Simulation summary

DFT-HSE06 predicts that Sn$_5$In$_2$ (Immm, orthorhombic) has a density of states within about 0.2 eV of the Fermi energy of 0.433 states/eV per atom.

WC predicts that Al substituting for Si (site 2 of 3) in SrSi6 (Cmcm) (1 in 36) (remark: doubtful: it includes the strain energy of another functional's geometry) has a ΔE$_{sub}$ of 0.0 eV.